Calculated properties

| crystal | symmetry | system | method | remark | quadrupolar coupling constant χ of oxygen-17 [MHz] |
|---|---|---|---|---|---|
| ZnGaInO4 | P2/m | gallium-nitrogen pair (Ga_Zn–N_O), Ga and Zn ordered in rows, charge +1, spin 1/2, on the O site with 2 Ga and 2 Zn at a mean 2.03 Å, about Cs symmetry, nucleus: O with 2 Ga at 1.89 to 2.17 Å and 2 Zn at 1.96 to 1.99 Å, 2.79 Å from the atom with the most spin, mean of 2 alike | DD-PBE0 on HSE06 geometries | the sign means little, as η is near 1 | 2.54 |